Simulation summary

HSE06 predicts that Zn2SnTe2Se2 (space group P2) (at 2 GPa) has a theoretical lowest direct bandgap of 0.608 eV.
RS-DDH predicts that rhombohedral BaO₃Ti (space group R3m) (under biaxial strain of +3% in the (101̄0) plane) has a theoretical lowest direct bandgap of 4.796 eV. As measured, unstrained BaO3Ti (tetragonal, P4mm) has a smallest direct gap of 3.13 eV (single crystal, 298 K, from k^2 extrapolation, optical absorption edge).
HSE06 gives orthorhombic Ca₂SnTe₃ (space group Immm) (+2% strain applied along the [010] axis) a theoretical lowest direct bandgap of 1.653 eV.
DSH predicts that Sc4InAlN6 (space group C2/m) has a theoretical lowest direct bandgap of 3.161 eV.
HSEsol gives tetragonal CaCu₂S₄Si (space group I4̄2m) a theoretical lowest direct bandgap of 3.127 eV.
HSE06 gives rhombohedral InS₆Sb₂Sc (space group R3m) (under biaxial strain of +1.5% in the (0001) plane) a theoretical lowest direct bandgap of 1.192 eV.
MGGAC predicts that orthorhombic AlGa₂Sb₃ (space group Pmm2) has a theoretical lowest direct bandgap of 1.538 eV.
mBJ predicts that tetragonal Al₂N₃Sc (space group I4̄m2) (+2% strain applied along the [001] axis) has a theoretical lowest direct bandgap of 3.702 eV.
HSE06+D3 predicts that rhombohedral F (space group R3̄m) (6 GPa) has a theoretical lowest direct bandgap of 5.411 eV.
mBEEF predicts that orthorhombic BeCa₂O₃ (space group Imm2) has a theoretical lowest direct bandgap of 2.860 eV.
vdW-DF3-opt2 gives La2Hf2O7 (space group C2/m) a theoretical lowest direct bandgap of 4.091 eV.
LDA gives rhombohedral AsBr₆Li₂Tl (space group R3̄) a theoretical lowest direct bandgap of 2.185 eV.